[MS0] VCd3 in Pm-3m, on the lattice of NbCd3: calculated Eg = 0.00 eV
[HSE06] Hf3Ru3GeSi2 in P-62m: calculated Eg = 0.00 eV
[HSE06+D3(BJ)] Al2B3N4As in Imm2: calculated Eg = 0.00 eV
[PBEsol+DMFT] Rb2PdPtO4 in Amm2, +2.4% biaxial strain in (100), no Poisson relaxation: calculated Eg = 0.00 eV
[HSE06] Ti2Nb2WRu3 in P4mm: calculated Eg = 0.00 eV
[r²SCAN] ZnGaSnBi3 in Imm2: calculated Eg = 0.00 eV
[HSE03] Mo2Co5Rh in Amm2, under biaxial strain of +2% in the (010) plane: calculated Eg = 0.00 eV
[r²SCAN] PbCdSn2Se4 in I4/mmm, on the lattice of PbCdSn2S4: calculated Eg = 0.00 eV
[r²SCAN] NiGeF4 in C2/c: calculated Eg = 2.72 eV
[PBEsol+D3(BJ)] MgLi2SiS4 in C2: calculated Eg = 3.61 eV
[evGW0@r²SCAN] KSbI4 in C2/m: calculated Eg = 2.85 eV
[HSE06@PBE] BaAl2ZrO6 in R32, pressurized to 3 GPa: calculated Eg = 5.00 eV
[HSE06] La3CuSnSe7 in P6_3: calculated Eg = 2.27 eV
[HSE06] MgSn2PbTe4 in P2/m, constrained to the MgSn2CdTe4 lattice (remark: doubtful: so small a gap may close between the k-points): calculated Eg = 0.03 eV
[HSE06] SrCu2F6 in C2/m: calculated Eg = 0.00 eV
[vdW-DF3-opt2] TiV2W in Immm, -3% biaxial strain in (100), no Poisson relaxation: calculated Eg = 0.00 eV
[r²SCAN+rVV10] TiZrPtS6 in P3m1, pressurized to 2 GPa: calculated Eg = 0.16 eV
[HSE06] La2Zn5Al3 in P-4m2: calculated Eg = 0.00 eV
[vdW-DF-cx] Ru3Ni in P4/mmm: calculated Eg = 0.00 eV
[HSE06] PbMgSn3Se2Te3 in Amm2, +1% biaxial strain in (001), no Poisson relaxation: calculated Eg = 0.67 eV
[GGA-PBEsol] cadmium selenide in P3_121 (remark: doubtful): calculated Eg = 0.00 eV; vs measured: CdSe (hexagonal (α)): band gap 1.7 eV (direct)
[non-SCC DFTB+LJ (tight binding)] C22H14N2 in P2_1/c, pressurized to 1.5 GPa: calculated Eg = 2.45 eV
[HSE06] KNiO6I in P312, -1.2% uniaxial strain along [0001]: calculated Eg = 3.25 eV
[GGA-PBEsol] W2Se3Te in P-6m2: calculated Eg = 0.81 eV